crystal & space group & functional & remark & lowest photon energy with direct absorption coefficient α_dir ≥ 1 μm⁻¹ [eV] & calculated energy difference ΔE (absorption onset minus band gap) [eV] & lowest photon energy with direct absorption coefficient α_dir ≥ 10 μm⁻¹ [eV] & coefficient of direct absorption for 589 nm light [per μm] & ideal solar cell efficiency for a 0.5 μm thick absorber with direct absorption only [%] \\
\hline
BaMg3(P2O7)2 & #14 & r2SCAN shifted to the HSE06 gap & - & 8.10 & 0.81 & 9.00 & 0.00 & 0.0 \\
InGaTiF6 & C2 & r2SCAN+U shifted to the HSE06 gap & - & 3.04 & 0.19 & 3.20 & 0.00 & 3.8 \\
C5H5Br3GaN & #14 & r2SCAN+rVV10 shifted to the HSE06 gap & - & 4.86 & 0.03 & 5.20 & 0.00 & 0.0 \\
Lu2TiO5 & #62 & r2SCAN shifted to the HSE06 gap & - & 5.34 & 0.24 & 5.51 & 0.00 & 0.0 \\
InGaF4 & #15 & r2SCAN shifted to the HSE06 gap & - & 3.90 & 0.36 & 4.32 & 0.00 & 0.1 \\
Li2Ba2Pb7(P4O13)2(P2O7)2 & P-1 & r2SCAN shifted to the HSE06 gap + spin-orbit coupling & - & 5.02 & 0.03 & 5.39 & 0.00 & 0.0 \\
RbInS2 & #15 & r2SCAN+rVV10 shifted to the HSE06 gap & - & 3.31 & 0.03 & 4.00 & 0.00 & 2.2 \\
Pb(VO)2(PO4)2 & #14 & r2SCAN+U shifted to the HSE06 gap & - & 3.79 & 0.03 & 5.57 & 0.00 & 0.3 \\
RbTiF5 & #74 & r2SCAN shifted to the HSE06 gap & - & 7.01 & 0.75 & 7.06 & 0.00 & 0.0 \\
hexagonal yttrium(III) hydroxide & - & r2SCAN shifted to the HSE06 gap & - & 5.61 & 0.06 & 6.63 & 0.00 & 0.0 \\
FeTe3O7Br & #14 & r2SCAN+U shifted to the HSE06 gap & - & 3.00 & 0.18 & 3.75 & 0.00 & 4.8 \\
Y3WO6(BO3) & #173 & r2SCAN shifted to the HSE06 gap & - & 5.13 & 0.23 & 5.48 & 0.00 & 0.0 \\
CoMoO4Cl & P4/nmm & r2SCAN+U+rVV10 shifted to the HSE06 gap & - & 2.97 & 0.13 & 3.26 & 0.00 & 4.9 \\
Li3Ag3P2S8 & #1 & r2SCAN shifted to the HSE06 gap & - & 3.54 & 0.23 & 3.93 & 0.00 & 1.2 \\
SrCaCrF7 & Pnma & r2SCAN+U shifted to the HSE06 gap & - & 6.33 & 0.39 & 8.70 & 0.00 & 0.0 \\
KCrSn2Cl8 & #2 & r2SCAN+U+rVV10 shifted to the HSE06 gap & - & 3.18 & 0.21 & 4.40 & 0.00 & 3.1 \\
InB5O8(OH)2 & #5 & r2SCAN shifted to the HSE06 gap & - & 6.94 & 0.29 & 7.52 & 0.00 & 0.0 \\
GeBr2F10 & #14 & r2SCAN+rVV10 shifted to the HSE06 gap & - & 5.34 & 0.41 & 6.39 & 0.00 & 0.0 \\
C6H12Cl2MnN4O2 & P21/c & r2SCAN+rVV10 shifted to the HSE06 gap & - & 5.62 & 0.61 & 6.57 & 0.00 & 0.0 \\
Ca2PbAlF9 & P-1 & r2SCAN+rVV10 shifted to the HSE06 gap & - & 7.43 & 0.00 & 7.46 & 0.00 & 0.0 \\
C8H15Cl3N2O4 & P21 & r2SCAN+rVV10 shifted to the HSE06 gap & - & 5.94 & 0.05 & 6.47 & 0.00 & 0.0 \\
C4H4Ag2O4S & #14 & r2SCAN+rVV10 shifted to the HSE06 gap & - & 4.28 & 0.43 & 5.11 & 0.00 & 0.0 \\
Na6HfO5 & #107 & r2SCAN shifted to the HSE06 gap & - & 4.56 & 0.51 & 5.55 & 0.00 & 0.0 \\
Ca3Al2N4 & #58 & r2SCAN shifted to the HSE06 gap & - & 3.46 & 0.60 & 4.01 & 0.00 & 1.9 \\
MgGaAlS4 & #82 & r2SCAN shifted to the HSE06 gap & - & 4.29 & 0.06 & 4.74 & 0.00 & 0.0 \\
C10H8N12O2Zn2 & #15 & r2SCAN+rVV10 shifted to the HSE06 gap & - & 3.83 & 0.13 & 3.91 & 0.00 & 0.3 \\
barium fluoride & #189 & r2SCAN shifted to the HSE06 gap & - & 8.58 & 0.17 & 9.84 & 0.00 & 0.0 \\
Na2AgCeBr6 & #5 & r2SCAN+U shifted to the HSE06 gap & - & 5.35 & 0.78 & 6.26 & 0.00 & 0.0 \\
calcium peroxide & #63 & r2SCAN shifted to the HSE06 gap & - & 5.18 & 0.75 & 7.47 & 0.00 & 0.0 \\
SrHoIO6 & P-31c & r2SCAN shifted to the HSE06 gap & 4f levels left out & 5.09 & 0.56 & 5.53 & 0.00 & 0.0 \\
K2VO2(PO4) & #14 & r2SCAN shifted to the HSE06 gap & - & 5.13 & 0.02 & 5.19 & 0.00 & 0.0 \\
K3LaGe2O7 & P63/mmc & r2SCAN shifted to the HSE06 gap & - & 5.61 & 0.79 & 6.30 & 0.00 & 0.0 \\